DFT results

Crystal, Space group, Case, Functional, Remark, Result
gaseous WS2⁻, -, "quartet, anion of: tungsten disulfide", ωB97M-V//ωB97X-D3(BJ), "the doublet is spin-contaminated, so the true gap may differ much", doublet–quartet electronic energy gap (ED − EQ) 0.26 eV
Mo, Im-3m, Pt on Mo's site at the top of the slip by 1/2[1-11] on (110), DFT (r2SCAN), -, "platinum Bader net charge at the nearest site to the fault plane -1.32 e; dNN(Pt), site closest to fault plane 2.704 Å; QTAIM charge of Pt at a site remote from the fault -1.36 e; shortest interatomic distance to Pt at a site far from the fault 2.783 Å; relaxation volume far from the fault -0.3 Å³"
gas-phase reaction [GaH2Cl]2 → 2 GaH2Cl, -, -, r²SCAN-D4//PBE0-D3(BJ), not checked against measurements, dissociation enthalpy at 298 K 112.4 kJ/mol
amorphous InGaZnO₄ with a low mass density of 5.24 g cm⁻³, -, "In atom (bonded to 4 O and 1 H; to 5 O without the defect; 1.86 Å from the defect) at an O vacancy holding one H (charge +1; as H on metal; the missing O was bonded to 1 In and 2 Zn; nearest metals In at 1.9 Å, Zn at 2.2 Å, Zn at 2.3 Å, Zn at 3.3 Å and In at 4.1 Å)", DFT (r2SCAN), "such values missed their lab check, which had only other elements; a learned potential made the glass; includes a lasting rearrangement of the glass; the sign means little, as η is near 1", quadrupole coupling constant C_Q of ¹¹⁵In 111 MHz; EFG asymmetry parameter η 0.99
Si(100)-(2×1):H with one H on each dimer atom, -, "etch step H2O2(g) → H2O (near the surface, with no covalent bond to it) + O (on its neighbour Si and the site's own Si), with the surface's Si-Si (the named bond) parted (the first reaction of H2O2 near the Si-Si back bond of (*Si)2(*SiH)SiF), 1.18 nm^2 surface supercell", RPBE//r²SCAN+rVV10, r2SCAN+rVV10 missed its lab check on barriers; another bond may react more easily, "barrier height measured from the adsorbed state 0.71 eV; ETS relative to the separated reactants 0.81 eV; activation energy of the reverse reaction 5.05 eV; overall barrier height, max(Ej − Ei) for state j after state i 0.81 eV"
V_O with added S near the a-HfO₂/a-In₃GaZn₂O₈ interface, -, "within non-crystalline HfO₂, 0.1 Å from interface no. 1", HISS, one site in one model; a metastable level in HSE06; the same calculation in HSE06 missed its lab check, Fermi level above the amorphous In₃GaZn₂O₈ VBM at which charge states +1 and 0 have equal formation energy 1.31 eV
*TaBr₅ + *AlH₂ → *TaBr₄ + *AlH₂Br on Al-terminated Al₃Ta(110), -, -, harmonic transition-state theory on r²SCAN+rVV10//rev-vdW-DF2, "the same calculation in rev-vdW-DF2 missed its lab check on barriers; only an estimate, as no saddle converged", "lg(kf/s⁻¹) at 200 °C, site-normalised, unit coverages 11.8; lg(kf/s⁻¹) at 300 °C, site-normalised, unit coverages 11.9; lg(kf/s⁻¹) at 400 °C, site-normalised, unit coverages 12.0; log10(k_rev/s⁻¹) at 300 °C, per site at unit coverages -1.6"
(0001)-oriented β-Si₃N₄ with surface concentrations of 6.0 × 10¹⁴ NH₂/cm² and 6.0 × 10¹⁴ NH/cm², -, "surface Si atom (bonded to 3 N, and to O of the adsorbate; 1.5 Å below the adsorbate-free surface's top heavy atom) beside reacted W(CO)6 (turned into C6H2NO6W (with NH2 from the slab, on Si)), coverage 0.67 × 10¹⁴ cm⁻²", r²SCAN+rVV10, other products may be lower, smallest bond length d(Si–N) 1.70 Å; Si-N bond length (max) 1.71 Å; length of the Si-O bond to the adsorbed species 1.71 Å
short-circuited Cr(111)/wurtzite Al₀.₇₅Sc₀.₂₅N(0001)/Cr(111) capacitor, -, "8 cation layers, cation-ordered alloy with the minority species in zigzag chains, body-centered cubic Cr strained into lattice match with the film, sharp-interface monodomain model", PBEsol with a finer k-mesh on r²SCAN+rVV10 geometries, the same calculation in r2SCAN+rVV10 missed its lab check; the electrode is strained by up to 7.1%; an electrode reconstructed; sensitive to spin; includes any change in the interface's bonding, switching-induced shift of the electron injection barrier (P away from minus toward the electrode) -0.05 eV
rhombohedral YOF, R-3m, "Ru on Y's site, with the pure elements as reservoirs", rev-vdW-DF2 with HSE06 band edges, not checked against measurements, formation energy with the Fermi level at midgap 10.25 eV; stable charge state q at midgap EF 0.00 e
amorphous In-Zn oxide (In:Zn = 1:2), -, "O atom (neighbours Zn at 1.90 Å (which has 4 O), Zn at 2.06 Å (4 O), In at 2.23 Å (6 O), Zn at 2.26 Å (4 O); H at 2.28 Å; 2.28 Å from the defect) with the most spin in its sphere at interstitial H (charge 0; as H on metal; nearest metals Zn at 1.7 Å, Zn at 1.8 Å, In at 2.8 Å, Zn at 2.9 Å and Zn at 3.3 Å)", LAK on r²SCAN geometries, a learned potential made the glass; the structure isn't a minimum in HSE06; this form is never the stable one in HSE06, atomic s spin population ρs in the PAW sphere 0.007 electrons; p-projected spin density integrated over the atomic PAW sphere 0.226 electrons
zincblende gallium(III) arsenide, F4̄3m, "As antisite on the Ga site, minimum-energy configuration at every charge state", DD-r²SCAN, -, "elastic dipole P at charge +2, Fermi level at the valence band maximum, with Pij = P δij (positive for expansion of the host) 3.2 eV"
a shorted capacitor of tetragonal (P4mm) PbZr0.5Ti0.5O3 (001) between IrO2-ended SrIrO3(001) electrodes, -, "17 cation planes thick, ending in PbO, ordered alloy, cubic perovskite SrIrO3 strained to fit the film, abrupt single-domain model", PBEsol on r²SCAN+rVV10 geometries, not checked against measurements; sensitive to spin, "through-thickness electric field in the film (positive along P, negative against it) -3.3 MV/cm"
gaseous CoOCl, -, name: chlorooxocobalt, binary-encounter-Bethe (BEB) theory on Hartree-Fock orbitals with an ωB97M-V threshold, not checked against measurements; its ionization threshold is unsure; Hartree-Fock's electronic state may differ from DFT's, total electron-impact ionization cross section at the peak 7.10 Å²; electron kinetic energy at the ionisation cross-section peak (E_peak) 86 eV
dissociation of adsorbed Ru(CO)₄ into adsorbed Ru(CO)₃ and CO on the Al-terminated RuAl(100) surface, -, -, harmonic transition-state theory on optB88-vdW//rev-vdW-DF2, the same calculation in rev-vdW-DF2 missed its lab check on barriers; it probably has a faster way to split, "log10 of the forward rate constant in s⁻¹ at 200 °C 12.2; log10 of the forward rate constant in s⁻¹ at 300 °C 12.2; log10 of the forward rate constant in s⁻¹ at 400 °C 12.3; log10(k_rev/s⁻¹) at 300 °C, per site at unit coverages 6.0; log10 of the fraction of gas-phase collisions with the surface that lead to reaction at 300 °C 0.0"
Ru at the Σ9 (221)[1-10] symmetric tilt grain boundary in fcc Cu, -, "substituting for Cu, 5.21 solute atoms per nm²", r²SCAN + Landauer transport, this method missed its lab check on pure metals' clean boundaries; the solute hardly binds there; the solute's site lies off the boundary plane; may not be converged, ΔRA relative to the clean boundary 0.365 fΩ m²; Sharvin-corrected specific resistance 0.615 fΩ m²; 1 − T̄ (T̄ = mean electron transmission probability) 41.3 %; Landauer conductance divided by cross-sectional area 0.6707 ×10¹⁵ S/m²
gas-phase silylation reaction InCl₃ + SiH₄ → In(SiH₃)Cl₂ + HCl, -, -, ωB97M-V//ωB97X-D3(BJ), not checked against measurements, "ΔH‡ (298 K, singlet path, vs. separated reactants) 142.7 kJ/mol"
amorphous 4:2:3 indium-gallium-zinc oxide, -, "O atom (bonded to 2 In and 1 Zn; 2.96 Å from the defect) at interstitial H (charge -1; as H on metal; nearest metals In at 1.8 Å, In at 2.0 Å, Ga at 2.8 Å, Zn at 3.3 Å and Zn at 3.4 Å)", DFT (r2SCAN), such values missed their lab check; a learned potential made the glass; usually not the lowest form at this charge; includes a lasting rearrangement of the glass, ¹⁷O quadrupolar coupling constant C_Q 5.88 MHz; EFG asymmetry parameter η 0.25
reaction of GeCl₄ with N₂H₄ to form GeCl₃NHNH₂ and HCl in the gas phase, -, -, transition-state theory with Eckart tunneling on PBE0-D3(BJ)//ωB97X-D3(BJ), the same calculation in ωB97M-V missed its lab check on rates, log10(k∞/cm³ molecule⁻¹ s⁻¹) at 100 °C -20.0; log10(k∞/cm³ molecule⁻¹ s⁻¹) at 200 °C -18.8; log10(k∞/cm³ molecule⁻¹ s⁻¹) at 300 °C -17.9; log10(k∞/cm³ molecule⁻¹ s⁻¹) at 400 °C -17.3
clean In₂O₃(111) surface of the bixbyite phase, -, "top In atom (originally bonded to 5 O) carrying 3 tfac (the surface has 3 H on its O atoms; tfac = trifluoroacetylacetonate), 1.78 nm^2 surface supercell", r²SCAN+rVV10, a state may be metastable; crowded by its periodic images, Bader charge of the In atom 2.00 e; total Bader charge of the ligands -2.26 e; outward movement of the In atom 1.64 Å; bond length from the In atom to its nearest bonded surface atom 2.07 Å; no. of In-surface bonds left 2
amorphous 1:3:2 indium-gallium-zinc oxide, -, "O atom (neighbours Ga at 1.82 Å (which has 4 O), Zn at 1.89 Å (4 O), In at 2.10 Å (5 O); 2.66 Å from the defect) at interstitial H (charge -1; as H on metal; nearest metals Zn at 1.8 Å, In at 1.9 Å, Ga at 2.7 Å, In at 3.2 Å and Ga at 3.2 Å)", DFT (r2SCAN), "not checked against measurements; a learned potential made the glass; usually not the lowest form at this charge; without the cell's charged background, about 0.2 eV higher per unit of positive charge; with the core hole its sign may differ", "O 1s binding energy shift without final-state effects, relative to the O average in the defect-free film -0.73 eV; O 1s binding energy shift in the initial-state approximation, relative to the same atom without the defect -0.54 eV"
N-doped Pca2₁ ZrO₂ with N substituting on 3.12% of the anion sublattice and compensating O vacancies on 1.56% of O sites, -, "supercell of Zr₃₂O₆₁N₂, σij = 0 for all components", DFT-PBEsol, not checked against measurements, Hill-averaged bulk modulus 211 GPa; shear modulus (Voigt–Reuss–Hill average) 99 GPa
sublimation 1/2 Ga2(C6H14NO)2(Me)4(s) → GaC8H20NO(g) (C6H14NO has SMILES CNCC(C)(C)C[O-]), -, "molecular crystal, SG P21/c, 2 f.u./primitive cell, hypothetical packing modeled on the Al analog", r²SCAN-D4//rev-vdW-DF2, the same calculation in rev-vdW-DF2 missed its lab check on differences between like compounds, "energy of sublimation in the static-lattice approximation 105.1 kJ/mol; ΔH_subl at 298 K (est., static energy less 2RT) 100.2 kJ/mol"
"fluorinated α-Al2O3(0001), with 15.3 bridging F per nm²", -, "recoil ejection of O from the surface, one trajectory with 23.24 eV imparted along the outward normal to O lying 2.07 Å below the uppermost atom and held to the surface by 4 O-Al bonds, 1.37 nm² surface cell at 0 K", r²SCAN molecular dynamics, -, magnetisation integrated within the O's atomic spheres at t = 3.28 fs 0.00 μB; magnetisation integrated within the O's atomic spheres at t = 6.98 fs 0.00 μB; magnetisation integrated within the O's atomic spheres at t = 11.73 fs 0.30 μB; magnetisation integrated within the O's atomic spheres at t = 19.69 fs 0.89 μB; magnetisation integrated within the O's atomic spheres at t = 29.88 fs 1.15 μB; magnetisation integrated within the O's atomic spheres at t = 43.42 fs 1.38 μB
gaseous NbCl5, -, -, ωB97X-D3(BJ), -, electric dipole magnitude 0.02 D
"w-GaN:(Mg,O) with Mg substituting 4.17% of cations and O substituting 4.17% of anions", -, "fully relaxed Ga₄₆Mg₂N₄₆O₂ supercell, one special quasi-random structure", DFT (r2SCAN), not checked against measurements, "static dielectric constant in the c-plane, strain-clamped 9.54; static dielectric constant parallel to c at constant strain, ε∥^S 10.67"
amorphous In-Ga-Zn oxide (In:Ga:Zn = 3:2:1), -, nearest metal to an H on metal at interstitial H (charge -1), HSE06 ΔSCF on r²SCAN geometries, not checked against measurements; a learned potential made the glass; some sites aren't minima in HSE06; most sites probably have a lower form, 1σ scatter in ΔEB(In 3d) over 4 sites where the atom is In 0.25 eV
wurtzite gallium(III) nitride, -, "Ga-site Na, defect charge 0, total spin 1, approximate point group Cs", r²SCAN on HSE06 geometries, -, total gallium spin population -0.05 electrons; total nitrogen spin population 2.01 electrons; total sodium spin population 0.04 electrons
an isolated pair of neutral Ti and Ga atoms, -, "lowest electronic state found, relative to the separate atoms", scalar-relativistic r²SCAN, not checked against measurements; r2SCAN's free Ti atom has a configuration that isn't the lowest in CCSD(T), energy relative to the separated atoms at R = 1.5 Å 10.94 eV; energy relative to the separated atoms at R = 1.6 Å 6.997 eV; energy relative to the separated atoms at R = 1.8 Å 2.288 eV; energy relative to the separated atoms at R = 2 Å -0.204 eV; energy relative to the separated atoms at R = 2.2 Å -1.301 eV
aqueous [SnF₄(H₂O)₂] complex, -, "octahedral structure, 2S + 1 = 1", ωB97M-V/SMD//B3LYP-D4 with no outer waters, -, energy of the highest occupied molecular orbital -12.938 eV; ε_LUMO (orbital may be diffuse) -0.038 eV; continuum solvation energy -191.8 kJ/mol; dipole magnitude 15.33 D
"Sr–Hg pair (neutral atoms, isolated)", -, for the lowest-energy unrestricted determinant found, scalar-relativistic CCSD(T), unlike r2SCAN's, number of spin-up minus spin-down electrons with the atoms 0.6 Å apart 2; number of spin-up minus spin-down electrons with the atoms 2.4 Å apart 0.00
gas-phase reaction Pt(vtms)(CO)3 → Pt(vtms)(CO)2 + CO, -, vtms: vinyltrimethylsilane, r²SCAN-D4//PBE0-D3(BJ), not checked against measurements, BDE_298 31.4 kJ/mol